Calculated properties

Compound, Space group, Case, Functional, Remark, Result
palladium–antimony neutral-atom pair in isolation, -, "lowest state found, positive when the dipole vector (− to +) points toward Sb", scalar-relativistic r2SCAN, -, μ(R = 0.35 Å) -1.99 D; μ(R = 0.4 Å) -2.38 D; μ(R = 0.45 Å) -2.39 D; μ(R = 0.5 Å) -3.13 D; μ(R = 0.6 Å) 1.91 D; μ(R = 0.7 Å) 1.31 D
"bare, unpassivated (10-10) AlN", -, "Cl atom (bonded to Si, and to Al of the surface) of intact adsorbed SiMe3Cl, surface coverage 1.08 nm⁻²", r2SCAN ΔSCF on r2SCAN+rVV10 geometries, "its lab check passed, but had no case like this; at best metastable, as a reacted form is lower", binding energy Eb of the chlorine 2p3/2 level with respect to the vacuum level of the surface without adsorbates (calibrated to one measured line) 205.72 eV
rock salt Al0.67Sc0.33N with O on 6.25% of the anion sites and compensating vacancies on 2.08% of the cation sites, -, "stress-free, one quasi-random Al31Sc16N45O3 cell", LDA, not checked against measurements, lattice parameter a 4.175 Å
the aqueous cleavage of the Si-N bond of SiH3-NHSiH3 (a cluster model of hydrogen-rich nitride or polysilazane) by water (helped by H3PO4), -, "3 further explicit waters, etchant at 1 mol/L, associative path", ωB97M-V/SMD//B3LYP-D4, "this method missed its lab check; in ωB97M-V/SMD it lies below a neighboring minimum, so is no barrier from that side", "ΔG(TS2, Si–N cleavage + H transfer) vs. separated reactants at 25 °C 20.4 kJ/mol"
GeH4 + CH3OH → GeH3OCH3 + H2 (gas-phase protonolysis), -, -, PBE0-D3(BJ)//ωB97X-D3(BJ), the same calculation in ωB97M-V missed its lab check on activation energies, enthalpy barrier at 298 K with respect to the free reactants on the singlet potential energy surface 165.1 kJ/mol
non-crystalline In–Ga–Zn oxide with [In]:[Ga]:[Zn] = 1:4:1, -, "Ga atom (neighbours O at 1.78, 1.81 and 1.87 Å; nearest metal Ga at 2.90 Å; 1.55 Å from the defect) at an O vacancy (charge +1; the missing O was bonded to 1 In and 2 Ga; nearest metals Ga at 1.5 Å, Ga at 1.8 Å, In at 2.2 Å, Ga at 3.4 Å and In at 3.4 Å)", HSE06 on r2SCAN geometries, a learned potential made the glass; this form is never the stable one in HSE06, s contribution to the local spin moment in the PAW sphere 0.043 electrons; l = 1 projected spin population in the atom's PAW augmentation sphere 0.076 electrons; d-projected spin population within the atomic PAW sphere 0.020 electrons
reaction IrO(hfac)* → Ir(hfac)* + O* on Ir(211), -, hfac: hexafluoroacetylacetonate, r2SCAN+rVV10//rev-vdW-DF2, the same calculation in rev-vdW-DF2 missed its lab check, activation energy from the adsorbed reactant 0.64 eV
InGaZnO4, P2/m, "Al on Zn's site next to N on O's site, Ga and Zn ordered in rows, charge +1, spin 1/2, on the O site with 2 Ga and 2 Zn at a mean 2.03 Å, about Cs symmetry, nucleus: Al with 4 O at 1.79 to 2.22 Å and 1 N at 1.91 Å, part of the defect, 1.91 Å from the atom with the most spin", DD-PBE0 on HSE06 geometries, -, ²⁷Al nuclear quadrupole coupling constant (NQCC) 6.42 MHz; net spin within the atom's Voronoi cell -0.005 electrons